First-principles data

When TaMoIr2 (P4/mmm, #123) is calculated with DFT-r2SCAN, the modulus of rigidity is 150 GPa, the elastic modulus (E) is 387 GPa, the lateral contraction ratio ν is 0.29, the density is 18 g/cm³, the B is 313 GPa and the A^U is 0.87.

We ran DFT-r2SCAN on TaRh8 (I4/mmm, #139) and found that its modulus of rigidity is 150 GPa, its elastic modulus (E) is 382 GPa, its lateral contraction ratio ν is 0.27, its density is 13.1 g/cm³, its B is 277 GPa and its A^U is 0.41.

We ran r2SCAN+rVV10 on ThP2S6 (P42/m, #84) and found that its modulus of rigidity is 11.6 GPa, its elastic modulus (E) is 30.0 GPa, its lateral contraction ratio ν is 0.29, its density is 3.43 g/cm³, its B is 20.9 GPa and its A^U is 3.1.

We ran DFT-r2SCAN on HfIrPdIn (F-43m) and found that its modulus of rigidity is 38.3 GPa, its elastic modulus (E) is 108 GPa, its lateral contraction ratio ν is 0.40, its density is 14.2 g/cm³, its B is 187 GPa and its A^U is 7.2.

When La5Pd (Cmmm, #65) is calculated with DFT-r2SCAN, the modulus of rigidity is 14.4 GPa, the elastic modulus (E) is 37.0 GPa, the lateral contraction ratio ν is 0.29, the density is 6.63 g/cm³, the B is 29.0 GPa and the A^U is 0.48.

When ordered LaGa0.5Al2.5 (Amm2, #38) is calculated with DFT-r2SCAN, the modulus of rigidity is 42.8 GPa, the elastic modulus (E) is 106 GPa, the lateral contraction ratio ν is 0.23, the density is 4.49 g/cm³, the B is 65.0 GPa and the A^U is 0.96.

When AgAsS2 (C2/c, #15) is calculated with DFT-r2SCAN, the modulus of rigidity is 13.1 GPa, the elastic modulus (E) is 35.8 GPa, the lateral contraction ratio ν is 0.37, the density is 4.97 g/cm³, the B is 43.4 GPa and the A^U is 3.0. Measurements on AgAsS2 (smithite, C2/c) find a density of 4.88 g/cm³ (directly measured on mineral).

We ran r2SCAN+rVV10 on KPbAs (P63mc, #186) and found that its modulus of rigidity is 15.4 GPa, its elastic modulus (E) is 38.7 GPa, its lateral contraction ratio ν is 0.25, its density is 5.47 g/cm³, its B is 25.5 GPa and its A^U is 0.26.

When KZnAs (P-6m2, #187) is calculated with r2SCAN+rVV10, the modulus of rigidity is 26.3 GPa, the elastic modulus (E) is 64.1 GPa, the lateral contraction ratio ν is 0.22, the density is 3.84 g/cm³, the B is 33.6 GPa and the A^U is 1.7.

When HfZrSnC (P-6m2, #187) is calculated with DFT-r2SCAN, the modulus of rigidity is 90.1 GPa, the elastic modulus (E) is 223 GPa, the lateral contraction ratio ν is 0.24, the density is 9.39 g/cm³, the B is 142 GPa and the A^U is 0.07.

We ran DFT-r2SCAN on MgMoB4 (Immm, #71) and found that its modulus of rigidity is 207 GPa, its elastic modulus (E) is 481 GPa, its lateral contraction ratio ν is 0.16, its density is 5.13 g/cm³, its B is 234 GPa and its A^U is 0.25.

We ran r2SCAN+rVV10 on Y5SnTe4 (I4/m) and found that its modulus of rigidity is 34.2 GPa, its elastic modulus (E) is 87.4 GPa, its lateral contraction ratio ν is 0.28, its density is 6.10 g/cm³, its B is 65.1 GPa and its A^U is 2.3.

When FeCoSi2 (P21, #4) is calculated with DFT-r2SCAN, the modulus of rigidity is 145 GPa, the elastic modulus (E) is 361 GPa, the lateral contraction ratio ν is 0.24, the density is 6.63 g/cm³, the B is 234 GPa and the A^U is 0.02.

We ran DFT-r2SCAN on ordered SrIn1.5Al0.5 (P3m1, #156) and found that its modulus of rigidity is 33.4 GPa, its elastic modulus (E) is 78.7 GPa, its lateral contraction ratio ν is 0.18, its density is 5.28 g/cm³, its B is 39.9 GPa and its A^U is 0.38.

We ran DFT-r2SCAN on YCuAg2 (Cmcm, #63) and found that its modulus of rigidity is 34.5 GPa, its elastic modulus (E) is 92.3 GPa, its lateral contraction ratio ν is 0.34, its density is 8.10 g/cm³, its B is 94.0 GPa and its A^U is 0.37.

When PrSF (P4/nmm, #129) is calculated with DFT-r2SCAN, the modulus of rigidity is 52.6 GPa, the elastic modulus (E) is 135 GPa, the lateral contraction ratio ν is 0.28, the density is 5.75 g/cm³, the B is 105 GPa and the A^U is 0.14. In the lab, it shows a density of 5.97 g/cm³ (tetragonal PbFCl type, X-ray density).

When Li2CaSiO4 (I-42m, #121) is calculated with DFT-r2SCAN, the modulus of rigidity is 60.4 GPa, the elastic modulus (E) is 151 GPa, the lateral contraction ratio ν is 0.25, the density is 2.97 g/cm³, the B is 97.2 GPa and the A^U is 0.95.

We ran DFT-r2SCAN on Ca3AgZn3 (C2/m) and found that its modulus of rigidity is 15.9 GPa, its elastic modulus (E) is 42.3 GPa, its lateral contraction ratio ν is 0.33, its density is 4.13 g/cm³, its B is 41.6 GPa and its A^U is 0.88.

We ran r2SCAN+U on CaWSbO6 (C2/c) and found that its modulus of rigidity is 41.8 GPa, its elastic modulus (E) is 111 GPa, its lateral contraction ratio ν is 0.33, its density is 6.09 g/cm³, its B is 91.5 GPa and its A^U is 2.0.

When CaBiO2Cl (P21/m, #11) is calculated with DFT-r2SCAN, the modulus of rigidity is 20.9 GPa, the elastic modulus (E) is 55.0 GPa, the lateral contraction ratio ν is 0.32, the density is 5.31 g/cm³, the B is 45.9 GPa and the A^U is 3.5.

When Ba7AgSb2O2 (I4/mmm, #139) is calculated with r2SCAN+rVV10, the modulus of rigidity is 19.1 GPa, the elastic modulus (E) is 49.0 GPa, the lateral contraction ratio ν is 0.28, the density is 5.44 g/cm³, the B is 36.7 GPa and the A^U is 0.06.

We ran r2SCAN+rVV10 on Ba4AsP2 (I-42d, #122) and found that its modulus of rigidity is 14.6 GPa, its elastic modulus (E) is 38.6 GPa, its lateral contraction ratio ν is 0.32, its density is 4.86 g/cm³, its B is 36.5 GPa and its A^U is 0.71.

We ran DFT-r2SCAN on MgNi2IrB (P4/mmm, #123) and found that its modulus of rigidity is 92.6 GPa, its elastic modulus (E) is 239 GPa, its lateral contraction ratio ν is 0.29, its density is 9.51 g/cm³, its B is 187 GPa and its A^U is 1.1.

We ran DFT-r2SCAN on SrPtAuAl2 (P4/nmm, #129) and found that its modulus of rigidity is 23.6 GPa, its elastic modulus (E) is 65.4 GPa, its lateral contraction ratio ν is 0.38, its density is 8.63 g/cm³, its B is 93.7 GPa and its A^U is 0.94.